First-principles data

[DFT (PBE)] Ba3 Nb2 O9 Sr1 in P3̄m1, point defect Mo_Nb, on 1 of 4 sublattice sites: energy of substitution = 3.04 eV
[DFT (PBEsol)] marcasite-type iron diselenide (100) in Pnnm, film thickness 7.1 Å (remark: doubtful): electron work function = 5.09 eV
[DFT (PBE)] CuAu-ordered In₀.₅Al₀.₅As, point defect Vac_In×, 32-atom supercell at -2.4% equibiaxial strain parallel to (001), pure elements as reservoirs (remark: doubtful: it includes the strain energy of another functional's geometry): energy of formation = 2.39 eV
[DFT (PBEsol)] C40 vanadium disilicide (0001), film thickness 10.5 Å: mean density of states in a window of roughly ±0.2 eV centred on EF = 0.663 states/eV per atom, spin polarisation of the electronic states near the Fermi level = -5.47 %, largest atomic spin magnetic moment = 0.861 Bohr magnetons
[vdW-DF-cx] Se4 Sn1 Zr1 in C2/m, sheet, 2L: electron work function = 5.99 eV
[DFT (r2SCAN)] hexagonal molybdenum ditelluride, sheet, 1-layer-thick film: valence band maximum below the vacuum level = 5.05 eV; vs measured: MoTe2 (P63/mmc): ionisation energy = 4.9 eV ((0001) face, photoemission)
[MACE-MPA-0 (machine-learned potential)] Ba2TiNbS6 in P-3m1: stiffness matrix element C11 = 85.67 GPa, stiffness matrix element C12 = 36.04 GPa, stiffness matrix element C13 = 28.85 GPa, stiffness matrix element C33 = 119.2 GPa, stiffness matrix element C44 = 0.32 GPa
[DFT (PBEsol)] Sc2TaNbO8 in Cm: avg. distance from Sc to its 6 NNs = 2.107 angstrom
[DFT (PBEsol)] rock-salt cesium fluoride (110), film thickness 8.5 Å: valence band maximum below the vacuum level = 5.19 eV
[PBE+D3(BJ)] Zn2CdGa2GeO8 in Cm: electron effective mass = 0.16 m0
[DFT (PBE)] BiVN2F2 in Cmmm, (010) surface, 3.8 Å film: γ_surf = 0.24 J/m^2
[DFT (PBEsol)] CoNi2Cu2 in I4/mmm, (110) surface, 3.5 Å film: γ_surf = 2.24 J/m^2